formula & space group & system & method & result \\
\hline
(213) tetragonal Rh2HfGa surface & I4/mmm & - & r2SCAN & electron work function 4.30 eV \\
α-hafnium molybdate & - & scheme: MBD-FI, parts: layers & HSE06+TS (on r2SCAN+D4's structures) & HSE06+TS exfoliation energy 38.7 meV/Å² \\
K2TeOF4 & Cmcm & - & r2SCAN+rVV10 & heat of formation -2.48 eV/atom \\
(100) orthorhombic PbSc2Se4 surface & Pnma & - & the study of adsorption in HSE06 (starting from r2SCAN+rVV10's structures) & HSE06 adsorption energy of O 1.50 eV; HSE06 adsorption energy of S 0.50 eV; HSE06 adsorption energy of O relative to that of S 1.00 eV \\
Cu6SnGe & Pmm2 & (001) surface & RPBE & energy of oxygen adsorption with the revised Perdew–Burke–Ernzerhof (RPBE) functional 1.00 eV; CO adsorption energy (RPBE) -0.53 eV; ΔE(*O) − ΔE(*CO) (GGA-RPBE) 1.53 eV \\
Mg2Cd2TeSe3 & C2 & - & r2SCAN & average volume per atom 29.1 A^3/atom \\
tetragonal Ag2HgSiSe4 & I-42m & - & r2SCAN+rVV10 & Wulff shape elongation 1; equilibrium crystal shape (ECS) flatness 1.12; weighted surface energy γ̄ (Wulff shape) 0.372 J m⁻²; energy of formation for a particle 5 nanometres in size -0.208 eV/atom; sphericity (Wulff construction) 0.91 \\
monoclinic TiNb5C6 & C2/m & - & LDA & magnetization M 0.00 μB/atom \\
monoclinic Sr2V3O9 & Cc & - & r2SCAN+U+rVV10 & magnetization M 0.00 μB/atom \\
(010) orthorhombic Y2Al3Si surface & Pmm2 & - & r2SCAN & specific surface energy 1.24 J m⁻² \\
orthorhombic MgCd2MnTe4 & Pmm2 & - & r2SCAN & bulk elastic modulus 39 GPa \\
Pd6Ag5Sb & Immm & - & r2SCAN & heat of formation -0.19 eV/atom \\
(100) monoclinic iron monogermanide surface & - & slab: large & learned potential, on a structure that it relaxed and DFT didn't & E_ads(H) from an ML potential on its own relaxed geometry without DFT relaxation -0.52 eV; E_ads(N) from an ML potential on its own relaxed geometry without DFT relaxation 0.53 eV; E_ads(H) − E_ads(N) from an MLIP (MLIP-relaxed structure, no DFT relaxation) -1.044 eV \\
orthorhombic Rb2Hg3Se4 & Ibam & - & HSE06 & theoretical bandgap 2.10 eV \\
orthorhombic CaNi2O3(O2) & Pmmn & - & r2SCAN & shear modulus 40 GPa; Young's modulus of elasticity 105 GPa \\
(112) double perovskite strontium copper tellurate surface & - & - & r2SCAN+U & ionisation energy 6.53 eV \\
monoclinic Ca3Mg7Ag4 & C2/m & - & r2SCAN & magnetization M 0.00 μB/atom \\
ScTaRu2 & Fm-3m & - & PBEsol & shear modulus 109 GPa; Young's modulus of elasticity 281 GPa \\
HfZr4O & C2/c & - & r2SCAN & energy of hydrogen adsorption with the regularized-restored SCAN (r²SCAN) functional -1.18 eV \\
(100) cubic Ti3SnO surface & Pm-3m & - & r2SCAN & specific surface energy 1.32 J m⁻² \\
(100) cubic Ba4InI3 surface & Pm-3m & - & r2SCAN+rVV10 & specific surface energy 0.37 J m⁻² \\
Bi3AlSi6O18 & P3 & - & r2SCANh & theoretical smallest direct gap 5.21 eV; theoretical Eg^SOC 5.04 eV; ρ 4.84 g cm⁻³; E_hull (compound itself excluded from the hull) 85 meV/atom \\
cubic SrCd & Pm-3m & - & r2SCAN & heat of formation -0.34 eV/atom \\
monoclinic ErCu2ScTe4 & P2/m & - & r2SCAN+rVV10 & shear modulus 27 GPa; Young's modulus of elasticity 68 GPa \\